Computed values

Task: estimate the r2SCAN on r2SCAN+rVV10 geometries result for an N atom (bonded to 2 H and C, and to Ru of the surface; donating an H bond to O) of intact adsorbed BuNH2 on Ru(0001)-(2×2) with 0.25 ML of O in hcp sites (surface coverage 0.99 nm⁻²).
Answer: ground-state partial charge on N from Bader analysis -1.18 e, Bader charge on N in the core-hole state, including the charge of the hole -1.27 e and gain in QTAIM electron population of the adsorbate due to the core hole (exaggerates the charge transfer) 0.38

Q: What does PBEsol give for the clean Ti-terminated TiN(111) surface with an adsorbed Au_4 cluster (most stable three-dimensional or standing geometry) (remark: the slab's magnetism may be an artefact)?
A: The minimum Au-Au interatomic distance in the cluster is 2.71 Å, the closest contact with a surface Ti atom is 2.66 Å, the total Bader charge of the cluster is -2.47 e, the net Hirshfeld spin moment of the cluster is 0.0 μ_B and the E_adh (vs. isolated cluster at its as-adsorbed geometry, positive if bound) is 11.37 eV.

Task: estimate the TASK on r2SCAN geometries result for SiGe (F-43m) with Sb replacing 1.56% of the Ge atoms (3.7×10²⁰ cm⁻³) (chemically ordered alloy, periodic neutral impurities, r2SCAN lattice of the undoped host, spin-orbit coupling neglected) (remark: not checked against measurements).
Answer: number of conduction-band electrons per donor 1

Q: What does ωB97M-V//r2SCAN+rVV10 give for the reaction Ge-H* + Ge2H6 → Ge-GeH2(GeH3)* + H2 on H/Si₀.₅Ge₀.₅(100)-(2×1) (two H per dimer, one on each atom) (supercell area of 1.22 nm²) (remark: r2SCAN+rVV10 missed its lab check on barriers; a lower path may exist; one random arrangement of the alloy)?
A: The E_TS − E_IS, with the adsorbed state as initial state (IS) is 2.31 eV and the saddle-point energy relative to the isolated reactants is 1.80 eV.